bcc W(110)–fcc Cu(111) heterointerface (interfacial Cl, Γ = 7 atoms/nm²), sequence from the lowest layer up, 14:18 near-coincidence of surface cells, strains within 1.3%, 6° rotation between one crystal's close-packed rows and the next's by DFT-r2SCAN (remark: an idealized interface) → Bader charge of interlayer Cl, averaged over atoms -0.59 e, nearest-neighbour Cl–Cu spacing (minimum) 2.23 Å, nearest-neighbour Cl–W spacing (minimum) 2.37 Å
the C11b WSi2(110) / 7.1 Cl atoms per nm² / C11b WSi2(110) junction, listed from the bottom up, close-packed rows parallel by DFT-r2SCAN (remark: an idealized interface) → Bader charge of interlayer Cl, averaged over atoms -0.68 e, nearest-neighbour Cl–Si spacing (minimum) 2.31 Å, nearest-neighbour Cl–W spacing (minimum) 2.52 Å
Cl at 6.9 atoms per nm² sandwiched between hcp Ru(10-10) leads, bottom-to-top order, close-packed directions parallel by DFT-r2SCAN (remark: an idealized interface) → Bader charge of interlayer Cl, averaged over atoms -0.50 e, nearest-neighbour Cl–Ru spacing (minimum) 2.25 Å
the bcc Mo(110) / 7.5 Cl atoms per nm² / CsCl-type NiAl(110) junction, listed from the bottom up, matched at 9:6 surface cells, strained by up to 2.5%, each crystal's close-packed rows turned from the last one's by 16° by DFT-r2SCAN (remark: an idealized interface) → Bader charge of interlayer Cl, averaged over atoms -0.67 e, nearest-neighbour Cl–Al spacing (minimum) 2.76 Å, nearest-neighbour Cl–Ni spacing (minimum) 2.26 Å, nearest-neighbour Cl–Mo spacing (minimum) 2.42 Å
bcc Mo(110)–fcc Cu(111) heterointerface (interfacial Cl, Γ = 7.8 atoms/nm²), sequence from the lowest layer up, 11:14 near-coincidence of surface cells, strains within 1.7%, 4° rotation between one crystal's close-packed rows and the next's by DFT-r2SCAN (remark: an idealized interface) → Bader charge of interlayer Cl, averaged over atoms -0.59 e, nearest-neighbour Cl–Cu spacing (minimum) 2.21 Å, nearest-neighbour Cl–Mo spacing (minimum) 2.40 Å
CsCl-type RuAl(110) / 7.9 Cl atoms nm⁻² / CsCl-type RuAl(110), bottom-to-top order, close-packed directions parallel by DFT-r2SCAN (remark: an idealized interface) → Bader charge of interlayer Cl, averaged over atoms -0.64 e, nearest-neighbour Cl–Al spacing (minimum) 2.45 Å, nearest-neighbour Cl–Ru spacing (minimum) 2.40 Å
fcc Cu(111)/Cu(111) interface with 12 × 10¹⁴ Cl atoms/cm² between the two sides, written bottom/top, close-packed rows ∥, the two leads aligned with each other by DFT-r2SCAN (remark: an idealized interface) → Bader charge of interlayer Cl, averaged over atoms -0.53 e, nearest-neighbour Cl–Cu spacing (minimum) 2.36 Å